Simulation summary

crystal	symmetry	system	functional	remark	computed band gap [eV]
FeIr3	P63/mmc	-	PBEsol	not the ground state	0.00
Hg2CuTi-type Mn₂CoGe	-	-2.25% biaxial strain parallel to (001)	PBEsol+DMFT	-	0.00